* reaction of the H2PO4⁻ anion with Zr(OH)3–OZr(OH)3 (model compound for ZrO2) that cleaves the Zr–O linkage in water, 3 additional explicit water molecules, 1 M etchant, pathway in which the metal first binds the incoming group: ωB97M-V/SMD//B3LYP-D4 (remark: this method missed its lab check; the metal has fewer neighbors than in many solids, so may react far more easily than its film; the metal may hold too few waters; ωB97M-V's barriers on metals are below measured ones; forms with a further bridge, which can be much lower, were left out) gas-phase ΔEel part of the activation Gibbs energy at 25 °C 28.5 kJ/mol, solvation contribution to the Gibbs free energy of activation (implicit solvent, 25 °C) 21.9 kJ/mol, ΔZPE‡ at 25 °C 0.6 kJ/mol, thermal enthalpy contribution to the Gibbs free energy of activation at 25 °C -2.9 kJ/mol, activation entropy term −TΔS‡ at 25 °C 5.9 kJ/mol
* O at the symmetric tilt GB in hcp Ru with boundary plane (11-22) and tilt axis [1-100], GB solute coverage = 1.06 atoms nm⁻²: RPBE (remark: the same calculation in r2SCAN missed its lab check) segregation energy at the most stable site, relative to the most stable site in bulk Ru (negative = bound) -0.59 eV
* HfO2, tetragonal, S.G. P42/nmc, 3.12% of cation sites occupied by Te, cell and ions relaxed to zero stress, single Hf31TeO64 SQS cell: DFT-r2SCAN (remark: the same calculation in r2SCAN+rVV10 missed its lab check; the tetragonal cell has distorted in this method) ΔE vs. Pca2_1 82.2 meV per formula unit
* free-standing HfO2 slab (parent phase: monoclinic P21/c, orientation: (-111), cation layers: 5), 2 O per face in a 44 Å² surface unit cell, each replaced with 2 F: one-shot HSE06 on r2SCAN+rVV10 orbitals and geometries (remark: not checked against measurements) surface energy (mean of both faces, relative to the crystal and free HF and H2O at 0 K) -0.23 J/m2, excess energy over the bulk monoclinic (P21/c) polymorph and free HF and H2O molecules at 0 K -61.6 meV per cation, formation energy of the F-substituted slab from the clean slab and HF with loss of H2O, per O replaced by 2 F (negative if favourable) -1.845 eV, ionization energy shift with respect to the bare film (referenced to the bulk band edge, average of both faces) 1.03 eV
* clean C54-TiSi2(001) surface, reaction C4H7O* → C3H7* + CO* at a full inhibitor layer of butanal (bound by butanal → C4H7O* + H*; 3.8 per nm²), 1.57 nm² supercell: transition-state theory on r2SCAN+rVV10 (remark: this method missed its lab check on layers' densities and losses; the slab has a lower form) forward Arrhenius activation energy at 250 °C 1.53 eV, common logarithm of the preexponential factor (in s⁻¹) of the forward rate constant at 250 °C 13.5, base-10 logarithm of the forward rate constant in s⁻¹ at 250 °C -1.2, log10 of the forward rate per site in s⁻¹ at 250 °C, ignoring the reverse reaction -1.2
* reaction Me-amd* → CH3CNCH3* + CH3N* on Al-terminated RuAl(100), Me-amd: N,N'-dimethylacetamidinate: optB88-vdW//rev-vdW-DF2 (remark: the same calculation in rev-vdW-DF2 missed its lab check) Ea from the adsorbed reactant 1.10 eV
* α-alumina (space group R-3c, #167), arsenic substituting for oxygen, defect charge of -1: DFT-r2SCAN (remark: such values missed their lab check) initial-state O 1s BE shift vs. pristine bulk (2-atom average, 2.8 Å from defect center, 3rd highest value of 3 site types there) -0.97 eV, O 1s binding-energy shift from the defect-free crystal in the initial-state approximation (average of 2 atoms 2.8 Å from the defect center, 2nd highest shift of 3 distinct groups at that distance) -0.89 eV, oxygen 1s initial-state chemical shift in binding energy, referenced to the perfect host and averaged over the 2 atoms in the highest-valued of 3 distinct sets located 2.8 Å from the centre of the defect -0.64 eV, mean O 1s BE shift vs. defect-free bulk in the initial-state approximation (2 atoms 2.9 Å from the defect centre, lower-valued of 2 groups at this distance) -0.56 eV, O 1s BE(defective) − BE(pristine), initial state only, 2-atom mean for the higher-valued of 2 kinds of site at 2.9 Å from the defect centre -0.43 eV, initial-state O 1s core-level binding energy shift relative to the pristine crystal for an atom 3.0 Å from the defect center -0.39 eV
* clean Ir(111), O atom (in O3Ru; bonded to Ru) of reacted RuO4 (split into O3Ru (on Ir) and O (on Ir)), surface coverage 0.98 nm⁻²: r2SCAN on r2SCAN+rVV10 geometries (remark: other products may be lower) initial-state Bader charge of O (no core hole) -0.59 e, Bader charge of O with the core hole (hole charge included) -0.49 e, Bader electrons gained by the adsorbate upon core-hole creation (overestimates the charge transfer) 0.95
* a-InGaO (In:Ga = 2:1), undefected host, quenched structure no. 1: LAK ΔSCF on r2SCAN geometries (remark: such values missed their lab check; a learned potential made the glass) Δ(ΔBE) vs. crystalline In2O3 (mean O 1s BE minus mean In 3d BE) 0.06 eV, shift in the mean binding-energy separation (O 1s minus Ga 2p) with respect to crystalline β-Ga2O3 -0.34 eV
* SiO2(0001) (α-quartz) with a surface hydroxyl density of 9.7 nm⁻² in the form of geminal silanols, etch step (*O)2Si(OH)2 + HF(g) → (*O)2SiF(OH) + H2O(g) (HF replacing OH), 1.44 nm² surface cell: transition-state theory on r2SCAN+rVV10 (remark: this method missed its lab check on barriers) log10 of the reaction rate per free site (s⁻¹) from the gas at 1 Torr and 25 °C -5.6, log10 of the reaction rate per free site (s⁻¹) from the gas at 1 Torr and 250 °C -2.3, log10 of the reaction rate per free site (s⁻¹) from the gas at 1 Torr and 600 °C -0.5, log10 of the first-order rate constant in s⁻¹ for reaction of the adsorbed reactant at 25 °C -4.6, log10 of the first-order rate constant in s⁻¹ for reaction of the adsorbed reactant at 250 °C 2.7, log10 of the first-order rate constant in s⁻¹ for reaction of the adsorbed reactant at 600 °C 6.5
* bare CoSi2(111), ending in a Si-Co-Si trilayer, surface Si atom (bonded to 3 Co and 2 Si, and to O of the adsorbate; level with the adsorbate-free surface's top heavy atom) beside intact adsorbed COS, coverage 0.91 per nm²: RPBE ΔSCF on r2SCAN+rVV10 geometries (remark: its lab check passed, but had no case like this; at best metastable, as a reacted form is lower) Si 2p3/2 XPS peak position on a Fermi-referenced binding-energy scale calibrated with one measured line 99.81 eV, ΔBE(Si 2p3/2) vs. the substrate peak 0.32 eV
* InGaZnO4 (space group P2/m), Mg on Zn's site next to interstitial F, Ga and Zn ordered in rows, charge -1, atom: F with 1 Mg at 1.91 Å, 1 Ga at 1.95 Å, 1 Zn at 2.01 Å and 6 O at 2.32 to 2.48 Å, part of the defect: DFT-r2SCAN ground-state partial charge on fluorine from Bader analysis -0.81 e
* gas-phase dissociative ionization e⁻ + nPrSH → nPr⁺ (rearranged) + SH + 2 e⁻, parent molecule: 1-propanethiol: r2SCAN-D4//ωB97X-D3(BJ) (remark: not checked against measurements) thermodynamic threshold (T = 0 K) 10.15 eV
* the reaction Mo((CH3)3CN)2(N(CH3)2)2* → Mo((CH3)3CN)(N(CH3)2)2* + (CH3)3CN* on Si-terminated Mo3Si(110): RPBE//rev-vdW-DF2 (remark: the barrier may be far too high, as the path may not begin at the reactant's lowest pose) ETS relative to the gas-phase reactant 1.87 eV
* gas-phase reaction Al(N(CH3)2)2Cp → Al(N(CH3)2)(CH3N)Cp + CH3: optB88-vdW//PBE0-D3(BJ) (remark: not checked against measurements) reaction enthalpy at 298 K 330.0 kJ/mol
* polar orthorhombic (Pca21) HfO2 with La on 12.5% of the cation sites and Nb on 12.5% of the cation sites, stress-free, one quasi-random Hf24La4Nb4O64 cell: r2SCAN+rVV10 (remark: not checked against measurements) average high-frequency dielectric constant ε∞ 4.94